{"formula": "fluorine-passivated Si(100)-2×1 surface with one fluorine atom on each dimer atom", "case": "etch step (*Si)2SiF2 + H2O(g) → (*Si)SiF2(OH) + *SiH (H2O breaking the Si-Si back bond; once the site has reacted with 1 F2), 1.18 nm² cell", "xc": "HSE06-D3(BJ)//r2SCAN+rVV10 with a CCSD(T) cluster correction", "remark": "r2SCAN+rVV10 missed its lab check on barriers", "activation barrier (from the adsorbed state) [eV]": 1.18, "transition-state energy (relative to the separated reactants) [eV]": 0.71, "reverse barrier [eV]": 1.75}